Calculated properties

| formula | space group | system | theory | average net Bader charge of 2 hafnium atoms at a distance of 3.5 Å from the defect centre [e] | atoms-in-molecules (AIM) charge of one oxygen atom 3.6 Å from the defect's center [e] | atoms-in-molecules (AIM) charge of one hafnium atom 3.6 Å from the defect's center [e] |
|---|---|---|---|---|---|---|
| monoclinic HfO2 | P21/c | Sn on Hf's site, charge 0 | r²SCAN | 2.66 | -1.29 | 2.65 |